1. monoclinic Y2LuScS6 (C2/m): PBEsol heat of formation -2.09 eV atom⁻¹
2. cubic Mo4RhPt (F-43m), lattice fixed to that of Cr4RhPt: SCAN electronic DOS in a window of about ±0.2 eV centered on the Fermi energy 0.614 states/eV per atom
3. tetragonal Pb8S3Se4Te (P4/mmm): SCAN (remark: doubtful: the gap is so narrow that the bands may be inverted) electron effective mass 0.15 m_e
4. Nb3V3Fe2 (Fmmm), Fmmm order with 75% unlike pairs: r2SCAN atomic volume 14.2 Å3/atom
5. TaTiAl10 (R-3), -1% biaxial strain in the (11-20) plane: r2SCAN electronic DOS in a window of about ±0.4 eV centered on the Fermi energy 0.414 states/eV per atom, energy difference ΔE with respect to the unstrained lattice 2.486 meV/atom, average in-plane stress (σ_xx + σ_yy)/2 (tensile > 0) -2.542 GPa
6. Na3InCl6 (R-3): PET-OMAD-S+D3(BJ) (machine-learned potential) c44 13.09 GPa, Poisson's ratio (Hill) 0.322, longitudinal sound speed in the polycrystalline material 3.833 km/s, v_t (polycrystal) 1.962 km/s, Debye temperature from elastic wave velocities 226.8 K
7. trigonal Li2VF6 (P-31m): BLYP electronic DOS in a window of about ±0.2 eV centered on the Fermi energy 0.636 states/eV per atom, spin polarization near the Fermi level 100 %, maximum local spin moment 0.948 μ_B
8. monoclinic Sc4GaSeS2 (P2/m): PBEsol electronic DOS in a window of about ±0.2 eV centered on the Fermi energy 0.425 states/eV per atom, modulus of rigidity (Hill average) 52.20 GPa, Young's modulus E in the Hill approximation 131.8 GPa, Poisson's ratio (Hill) 0.262, longitudinal sound speed in the polycrystalline material 6.056 km/s, v_t (polycrystal) 3.437 km/s